Calculated properties

With r²SCAN+rVV10 with HSE06 band edges, we obtain for Fm-3m Ir(111) on I-42d CuBSe2(103) (remark: this method failed a lab check: a barrier's change between two metals on one substrate) an n-type SBH of 1.74 eV and a p-type SBH of 0.61 eV.
With r²SCAN+rVV10, we obtain for an orthorhombic InS(100)/orthorhombic Sr$_{2}$Ge(001) junction an ideal work of separation (W$_{sep}$) of 1.22 J/m2, a shortest distance across the interface of 2.36 angstrom and an interface dipole potential step ΔV of 3.12 eV.
Calculations on a cubic MnSe(100)/orthorhombic CdP$_{2}$(100) junction with r²SCAN+rVV10 yield an ideal work of separation (W$_{sep}$) of 0.66 J/m2, a shortest distance across the interface of 2.61 angstrom and an interface dipole potential step ΔV of 0.15 eV.
With r²SCAN with hybrid band edges, we obtain for the GaN/a-Nb$_{0.8}$Hf$_{0.2}$O$_{2.4}$ interface (remark: a learned potential made the glass; this method failed a lab check: barrier for electrons) an electron tunneling barrier of 0.664 eV.
With r²SCAN+rVV10, we obtain for a cubic TbMg(110)/monoclinic V$_{2}$O$_{5}$(001) junction a shortest distance across the interface of 1.93 angstrom and an interface dipole potential step ΔV of -3.26 eV.
With r2SCAN, we obtain for a TiSi/Si(001) Schottky contact, with Al segregated at the interface a γ$_{int}$ of 1.48 J/m2.
Calculations on the WO$_{3}$(010) (monoclinic tungsten trioxide structure)–Pd(001) interface with r²SCAN+rVV10 yield a metal–substrate distance of 1.61 angstrom.
With r²SCAN+rVV10, we obtain for the B-terminated ScB$_{2}$(11$\bar{2}$1) (aluminium diboride structure)–Sc(0001) interface a separation work of 4.66 J/m2, a work of adhesion (capped at twice the metal surface energy) of 3.00 J/m2, an equilibrium contact angle of 0 deg and a metal–substrate distance of 1.54 angstrom.
Calculations on Sb$_{3}$Ca on a-ZrO$_{2}$ with r²SCAN with HSE06 band edges (remark: a learned potential made the glass; doubtful) yield a p-type SBH of 4.088 eV.
Calculations on an orthorhombic Ti$_{9}$Se$_{2}$(100)/orthorhombic Cs$_{2}$S$_{3}$(110) junction with r²SCAN+rVV10 (remark: this method failed a lab check: work of separation) yield an ideal work of separation (W$_{sep}$) of 1.70 J/m2.
With r2SCAN, we obtain for largely disordered PtY on amorphous ZrO2 with 4.5 O/nm² between them (remark: a learned potential made the glass; this method failed its lab check) an effective work function of 3.547 eV.
Calculations on an YZn/N-terminated diamond(110) Schottky contact with r²SCAN with HSE06 band edges (remark: this method failed its lab check) yield an n-type SBH of 2.68 eV and a p-type SBH of 2.62 eV.